| crystal | space group | theory | result |
|---|---|---|---|
| Bi1 Ni1 O6 Sb1 | P4_2nm | r2SCAN+U | unsigned on-site spin magnetic moment (Ni, w/ SOC) 1.71 μ_B |
| Br2 Cl2 Ta1 | Immm | r2SCAN+rVV10 shifted to the HSE06 gap | static refractive index n(0) 2.22; electronic dielectric constant 4.93; refractive index at 589 nm 2.37; long-wavelength Δn 0.270; birefringence value (Δn) at λ = 589 nm 0.382; photon energy hν at the 1 per micron onset of direct absorption 2.78 eV |
| intermetallic La2IrAu3Al4 | P-4m2 | r²SCAN | free-carrier plasma frequency 4.06 eV; rms electron group velocity at EF 5.07 ×10⁵ m/s; ρ·λ 15.7 ×10⁻¹⁶ Ω m²; plasma frequency along the direction where it is lowest 2.19 eV; Drude plasma energy (maximum over directions) 4.72 eV; product of resistivity and electron mean free path along the most favourable axis 11.6 ×10⁻¹⁶ Ω m² |
| intermetallic Au4Zn5Al | C2/m | r²SCAN | real part of the relative permittivity at 633 nm -22; optical dielectric constant (imaginary part, 633 nm) 18 |
| C12H12CdCl2N2 | C2/c | r2SCAN+rVV10 | calculated direct band gap 3.01 eV |
| AgZnCl3 | C2/c | HSE | calculated direct band gap 3.81 eV; calculated SOC-corrected band gap 3.74 eV |
| lanthanum yttrium gold silicide LaYAuSi3 | Fmmm | r²SCAN | Fermi-level density of states g(EF) in the presence of SOC 0.30 per eV per atom |
| cesium lithium ruthenium iodide Cs2LiRuI6 | P-3m1 | HSE | calculated direct band gap 1.77 eV |
| BaRh2Zn3 | P6/mmm | r²SCAN | interband contribution to ε2 at 0.5 eV 47; interband contribution to ε2 at 0.75 eV 35; interband contribution to ε2 at 1 eV 28; interband contribution to ε2 at 1.25 eV 27; interband contribution to ε2 at 1.5 eV 18; interband contribution to ε2 at 2 eV 14 |
| intermetallic BaIrZnIn2 | P4/mmm | r²SCAN | net spin moment with SOC 0.27 μB per formula unit |
| Fr1 O5 P1 V1 | P2_12_12_1 | r2SCAN+U | nearest-neighbour P–O distance 1.52 angstrom; nearest-neighbour V–O distance 1.60 angstrom; nearest-neighbour Fr–O distance 3.12 angstrom |
| silver bismuth fluoride Ag4BiF7 | C2/m | r2SCAN+rVV10 shifted to the HSE06 gap | index of refraction at 589 nm for light polarized 23° from the c-axis 1.89; b-axis refractive index at 589 nm 1.90; refractive index at 589 nm in a direction 14° from the a axis 1.97 |